The vacancy–Mg complex ($\mathrm{V_{Ga}}$–$\mathrm{Mg_{Ga}}$) in wurtzite gallium nitride [P6$_3$mc] (μ$_{tot}$(q = 0) = 0 μB, μ$_{tot}$(q = -1) = 1 μB, q = -1 in a metastable atomic configuration) was studied in DD-r2SCAN + one-dimensional multiphonon theory with HSE06 coupling (remark: a lower electronic state was found; such values missed their lab check badly, and real capture can be far faster), where its direct multiphonon capture cross-section at 300 K (electron capture at charge 0) equals 1.5e-16 cm². The C–Bi complex ($\mathrm{C_{Si}}$–$\mathrm{Bi_{Si}}$) in c-silicon (total magnetic moment 1 μB for q = 0 and 0 μB for q = -1) was studied in DD-r2SCAN + one-dimensional multiphonon theory with HSE06 coupling (remark: from an extrapolated curve; such values missed their lab check badly, and real capture can be far faster), where its direct multiphonon capture cross-section at 300 K (electron capture at charge 0) equals 4.7e-14 cm². The vacancy–S complex ($\mathrm{V_{C}}$–$\mathrm{S_{C}}$) in 4H-silicon carbide (hh configuration (hexagonal C site + hexagonal C site), total magnetic moment 1 μB for q = +1 and 0 μB for q = 0) was studied in r2SCAN + one-dimensional multiphonon theory with HSE06 coupling (remark: other routes probably dominate; such values missed their lab check badly, and real capture can be far faster), where its direct multiphonon capture cross-section at 300 K (electron capture at charge +1) equals 1.8e-16 cm² and its direct multiphonon capture cross-section at 300 K (hole capture at charge 0) equals 9.3e-18 cm². Hg replacing In ($\mathrm{Hg_{In}}$) in bixbyite indium oxide [Ia$\bar{3}$] (In site with 6 O ligands, mean bond length 2.19 Å, net spin moment 0 μB when the charge is +1 and 1 μB when it is 0) was studied in HISS + one-dimensional multiphonon theory with HSE06 coupling (remark: a lower electronic state was found; other routes probably dominate; depends on where the coupling is taken; such values missed their lab check badly, and real capture can be far faster), where its direct multiphonon capture cross-section at 300 K (electron capture at charge +1) equals 9.5e-23 cm². An O vacancy ($\mathrm{V_{O}}$) in argutite (germanium dioxide) (total magnetic moment 0 μB for q = +2 and 1 μB for q = +1) was studied in r2SCAN + one-dimensional multiphonon theory with HSE06 coupling (remark: one charge is never the lowest (negative U); from an extrapolated curve; near or past the s-wave limit, so it only shows fast capture; such values missed their lab check badly, and real capture can be far faster), where its direct multiphonon capture cross-section at 300 K (electron capture at charge +2) equals 2.8e-12 cm². The vacancy–B complex ($\mathrm{V_{N}}$–$\mathrm{B_{Al}}$) in wurtzite aluminum nitride [P6$_3$mc] (total magnetic moment 1 μB for q = 0 and 0 μB for q = -1) was studied in HSE06 + one-dimensional multiphonon theory (remark: a lower electronic state was found; one vibration describes it poorly; depends on where the coupling is taken; such values missed their lab check badly, and real capture can be far faster), where its direct multiphonon capture cross-section at 300 K (electron capture at charge 0) equals 2.9e-15 cm², its direct multiphonon capture cross-section at 150 K (electron capture at charge 0) equals 5.2e-17 cm², its direct multiphonon capture cross-section at 450 K (electron capture at charge 0) equals 1.1e-14 cm², its direct multiphonon capture coefficient at 300 K (electron capture at charge 0) equals 6.2e-08 cm³/s and its activation energy of the capture cross-section near 300 K (electron capture at charge 0) equals 0.11 eV. In on Zn's site next to a vacancy of Zn in wurtzite ZnO [P63mc] (net spin 2 μB at charge +1 and 1 μB at charge 0) was studied in HISS + one-dimensional multiphonon theory with HSE06 coupling (remark: from an extrapolated curve; other routes probably dominate; such values missed their lab check badly, and real capture can be far faster), where its direct multiphonon capture cross-section at 300 K (electron capture at charge +1) equals 3e-20 cm². Within HISS + one-dimensional multiphonon theory with HSE06 coupling, Mn replacing Al ($\mathrm{Mn_{Al}}$) in α-alumina [R$\bar{3}$c] (total magnetic moment 4 μB for q = 0 and 5 μB for q = -1) (remark: the carrier changes its orbital on the way; from an extrapolated curve; other routes probably dominate; such values missed their lab check badly, and real capture can be far faster) is found to have a direct multiphonon capture cross-section at 300 K (hole capture at charge -1) of 9.6e-23 cm². Within r2SCAN + one-dimensional multiphonon theory with HSE06 coupling, the vacancy–Si complex ($\mathrm{V_{O}}$–$\mathrm{Si_{Hf}}$) in HfZrO$_4$ (HZO) [Pc] (2Hf+1Zr-coordinated O site (mean 2.11 Å), net spin polarization 0 μB in the 0 charge state and 1 μB in the -1 charge state, 0 state taken in its metastable configuration) (remark: one vibration describes it poorly; from an extrapolated curve; near or past the s-wave limit, so it only shows fast capture; such values missed their lab check badly, and real capture can be far faster) is found to have a direct multiphonon capture cross-section at 300 K (electron capture at charge 0) of 4.6e-14 cm². Within DD-r2SCAN + one-dimensional multiphonon theory with HSE06 coupling, O replacing As ($\mathrm{O_{As}}$) in zincblende gallium arsenide [F$\bar{4}$3m] (total magnetic moment 0 μB for q = +1 and 1 μB for q = 0) (remark: one charge is never the lowest (negative U); near or past the s-wave limit, so it only shows fast capture; such values missed their lab check badly, and real capture can be far faster) is found to have a direct multiphonon capture cross-section at 300 K (electron capture at charge +1) of 1.3e-12 cm². The O–P complex ($\mathrm{O_{i}}$–$\mathrm{P_{Si}}$) in beta-silicon nitride (μ$_{tot}$(q = -2) = 1 μB, μ$_{tot}$(q = -3) = 0 μB, q = -2 in a metastable atomic configuration) was studied in HSE06 + one-dimensional multiphonon theory (remark: it has rearranged away from the named sites; one charge is never the lowest (negative U); the repulsion is overstated; such values missed their lab check badly, and real capture can be far faster), where its direct multiphonon capture cross-section at 300 K (electron capture at charge -2) equals 3.4e-22 cm², its direct multiphonon capture cross-section at 150 K (electron capture at charge -2) equals 5.2e-24 cm², its direct multiphonon capture cross-section at 450 K (electron capture at charge -2) equals 3.8e-21 cm², its direct multiphonon capture coefficient at 300 K (electron capture at charge -2) equals 4.6e-15 cm³/s and its activation energy of the capture cross-section near 300 K (electron capture at charge -2) equals 0.16 eV. Ni on Ti's site in rutile TiO2 [P42/mnm] (net spin 1 μB at charge +1 and 0 μB at charge 0) was studied in HSE06 + one-dimensional multiphonon theory (remark: one charge is never the lowest (negative U); the spin is unsure; the same atoms are lower as another defect; depends on the cell's size; the host also self-traps holes; from an extrapolated curve; such values missed their lab check badly, and real capture can be far faster), where its direct multiphonon capture cross-section at 300 K (hole capture at charge 0) equals 7.6e-16 cm², its direct multiphonon capture cross-section at 150 K (hole capture at charge 0) equals 1.1e-16 cm², its direct multiphonon capture cross-section at 450 K (hole capture at charge 0) equals 1.8e-15 cm², its direct multiphonon capture coefficient at 300 K (hole capture at charge 0) equals 5.5e-09 cm³/s and its activation energy of the capture cross-section near 300 K (hole capture at charge 0) equals 0.06 eV.